{"compound": "Si(111), with one H on each top Si atom", "system": "etch step (*Si)GeH2Cl + HCl(g) → *SiH + GeH2Cl2(g) (HCl breaking the last Ge-Si back bond), 1.15 nm² cell", "method": "HSE06-D3(BJ)//r2SCAN+rVV10", "remark": "its k-points omit Γ, so the gap may be too wide", "lowest unoccupied energy level of the slab relative to vacuum after the reaction step and removal of any gaseous product [eV]": -3.42}
{"compound": "α-cristobalite SiO₂(101) at a single-silanol coverage of 4.9 groups/nm²", "system": "etch step (*O)SiF3 + HF(g) → *OH + SiF4(g) (HF breaking the last Si-O back bond), 1.63 nm² supercell", "method": "HSE06-D3(BJ)//r2SCAN+rVV10", "lowest unoccupied energy level of the slab relative to vacuum after the reaction step and removal of any gaseous product [eV]": -1.46}